{"formula": "BiLa₄Sb₃", "sg": "Pm3̄m", "xc": "SevenNet-0 (machine-learned potential)", "V/N [Å^3/atom]": 35.5}
{"formula": "rutile zinc fluoride", "sg": "P4₂/mnm", "xc": "HSE", "calculated smallest direct gap [eV]": 5.977, "experimental value": "band gap 7.0 eV"}
{"formula": "C15 Zn₂Mg", "sg": "Fd3̄m", "xc": "r²SCAN", "average DOS within approximately ±0.2 eV of the Fermi level [states/eV per atom]": 0.215}
{"formula": "PdTaNbSe6", "sg": "Cm", "case": "+1.5% biaxial strain in the (001) plane, other dimensions held", "xc": "rVV10", "average DOS within approximately ±0.2 eV of the Fermi level [states/eV per atom]": 0.164, "elastic strain energy [meV atom⁻¹]": 3.376, "mean in-plane stress σ_∥ (positive = tensile) [GPa]": 1.485}